rev-vdW-DF2 gives the reaction IrCl(CO)3* → Ir(CO)3* + Cl* on Si-terminated IrSi(011) (axes b < a < c) precovered with 3.8 N(CH3)2 per nm² (1.57 nm² cell) a Ir-Cl distance in the transition state (breaking bond) of 2.95 Å, a magnitude of the transition state's imaginary frequency (rigid slab) of 45 cm-1, a net Bader charge on the adsorbate in the transition state of -1.59 e and a zero-point correction to the forward barrier of 0.00 eV.